DFT results

r²SCAN+rVV10 run on Cd3GaSb3 (P21/c) finished: formation enthalpy = -0.1 eV per atom
r2SCAN meta-GGA run on mawsonite SnFe2Cu6S8 finished: formation enthalpy = -0.4 eV per atom